DFT results

diamond cubic Si (Fd-3m), In on Si's site next to Zn on Si's site, charge 0, spin 1/2, about Cs symmetry, nucleus: Si with 4 Si at 2.35 to 2.36 Å, 3.78 Å from the atom with the most spin, mean of 2 alike
functional: DD-PBE0 on HSE06 geometries
remark: the cell is far too small for this state
integrated spin magnetization in the atom's Voronoi volume: 0.012 electrons

β-Si3N4 (P63/m), C on Si's site next to interstitial H, charge 0, spin 1/2, about Cs symmetry, nucleus: Si with 4 N at 1.72 to 1.80 Å, 2.93 Å from the atom with the most spin, mean of 2 alike
functional: HSE06 hybrid DFT
remark: this charge is never the stable one
integrated spin magnetization in the atom's Voronoi volume: 0.022 electrons
site-projected net spin of s character (PAW sphere): 0.004 electrons
p-orbital spin population in the atom's PAW sphere: 0.007 electrons
integrated d spin density inside the atomic PAW sphere: 0.003 electrons

baddeleyite-type HfO2, B_i defect, charge 0, spin 1/2, about C1 symmetry, nucleus: Hf with 7 O at 2.06 to 2.36 Å and 1 B at 2.39 Å, 2.39 Å from the atom with the most spin
functional: HSE06 hybrid DFT
remark: this charge is never the stable one
integrated spin magnetization in the atom's Voronoi volume: -0.014 electrons
site-projected net spin of s character (PAW sphere): -0.001 electrons
p-orbital spin population in the atom's PAW sphere: -0.001 electrons
integrated d spin density inside the atomic PAW sphere: -0.015 electrons

α-quartz SiO2 (P3221, No. 154), Na_i defect, charge 0, spin 1/2, about C1 symmetry, nucleus: Si with 4 O at 1.69 to 1.76 Å, with the most spin
functional: PBEsol on HSE06 geometries
remark: this charge is never the stable one
integrated spin magnetization in the atom's Voronoi volume: 0.527 electrons

4H-SiC (P63mc, No. 186), V_Si–P_Si pair, 4H polytype, charge -2, spin 1/2, on the hexagonal site of Si and the quasi-cubic site of Si, about C1 symmetry, nucleus: Si with 4 C at 1.83 to 1.90 Å, 1.83 Å from the atom with the most spin
functional: PBEsol on HSE06 geometries
integrated spin magnetization in the atom's Voronoi volume: 0.010 electrons

hexagonal La2O3 (P-3m1, No. 164), V_La defect, charge -2, spin 1/2, about Cs symmetry, nucleus: La with 7 O at 2.33 to 2.78 Å, 2.78 Å from the atom with the most spin
functional: HSE06 hybrid DFT
remark: this charge is never the stable one; the state is in doubt
integrated spin magnetization in the atom's Voronoi volume: -0.001 electrons
p-orbital spin population in the atom's PAW sphere: 0.001 electrons
integrated d spin density inside the atomic PAW sphere: -0.001 electrons

baddeleyite (ZrO2), V_O–V_O pair, charge +1, spin 1/2, on the O site with 4 Zr at a mean 2.21 Å and the O site with 3 Zr at a mean 2.09 Å, about C1 symmetry, nucleus: Zr with 6 O at 2.03 to 2.26 Å, with the most spin
functional: r2SCAN on HSE06 geometries
integrated spin magnetization in the atom's Voronoi volume: 0.260 electrons